First-principles data

Within r2SCAN+rVV10, Hf₀.₇₅Zr₀.₂₅O₂, tetragonal, S.G. P42/nmc (stress-free, Hf₂₄Zr₈O₆₄ SQS supercell, one configuration) is found to have a mean BEC of Hf of 5.30 e, a mean BEC of Zr of 5.38 e and a mean BEC of O of -2.66 e.
the noncentrosymmetric orthorhombic Pca2₁ polymorph of HfO₂ ((101) film, -3% epitaxial strain) was studied in r2SCAN+rVV10, where its mean BEC of Hf equals 5.20 e and its mean BEC of O equals -2.60 e.
m-Hf₀.₅Zr₀.₅O₂ (P21/c) (+3% biaxial strain relative to the polar phase's (111) plane, lowest-energy orientation for this phase, one Hf₁₆Zr₁₆O₆₄ SQS cell) was studied in r2SCAN+rVV10, where its mean BEC of Hf equals 5.20 e, its mean BEC of Zr equals 5.27 e and its mean BEC of O equals -2.62 e.
ferroelectric orthorhombic (Pca2_1) HfO₂ with 1.56% uncompensated oxygen vacancies (per O site) (film orientation: (111), biaxial strain: +2%, cell: Hf₃₂O₆₃) was studied in r2SCAN+rVV10, where its mean BEC of Hf equals 5.17 e and its mean BEC of O equals -2.62 e.
O-deficient, N-doped monoclinic Hf₀.₅Zr₀.₅O₂ (P21/c), 3.12% of anion sites holding N and 1.56% of O sites empty for charge neutrality (stress-free, Hf₁₆Zr₁₆O₆₁N₂ SQS supercell, one configuration) was studied in r2SCAN+rVV10, where its mean BEC of Hf equals 5.13 e, its mean BEC of Zr equals 5.23 e, its mean BEC of O equals -2.61 e and its mean BEC of N equals -3.12 e.
P21/c-phase Hf₀.₇₅Zr₀.₂₅O₂ with an uncompensated oxygen-vacancy concentration of 1.56% of oxygen sites (stress-free, Hf₂₄Zr₈O₆₃ SQS supercell, one configuration) was studied in r2SCAN+rVV10, where its mean BEC of Hf equals 5.20 e, its mean BEC of Zr equals 4.95 e and its mean BEC of O equals -2.61 e.
oxygen-deficient tetragonal HfO₂ (P42/nmc), 3.12% of O sites vacant with no charge compensation (unstrained Hf₃₂O₆₂ supercell) was studied in r2SCAN+rVV10, where its mean BEC of Hf equals 5.20 e and its mean BEC of O equals -2.68 e.
monoclinic (P21/c) HfO2 with uncompensated vacancies on 6.25% of the O sites (stress-free, Hf32O60 cell) was studied in r2SCAN+rVV10, where its mean BEC of Hf equals 4.97 e and its mean BEC of O equals -2.65 e.
Within r2SCAN+rVV10, O-deficient, N-doped monoclinic HfO₂ (P21/c), 3.12% of anion sites holding N and 1.56% of O sites empty for charge neutrality (epitaxially matched to polar-phase (111) at +2% in-plane biaxial strain, oriented to minimize its own energy, Hf₃₂O₆₁N₂ cell) is found to have a mean BEC of Hf of 5.12 e, a mean BEC of N of -3.06 e and a mean BEC of O of -2.58 e.